Task: estimate the RPBE//r2SCAN+rVV10 result for the reaction C2H2(g) → C2H2* (addition to dangling bonds; one C atom bonds to each site) at two top atoms that surface each other across a trough (bare Si and bare Si) on otherwise H-terminated Si(110) (A = 1.25 nm² per surface cell) (remark: not checked against measurements).
Answer: energy change on going from the separated reactants to the product -2.28 eV

Q: What does rev-vdW-DF2 give for SiHCl* → SiH* + Cl* on Cu(111) (remark: not checked against measurements)?
A: The energy of reaction with all species adsorbed separately is -0.07 eV.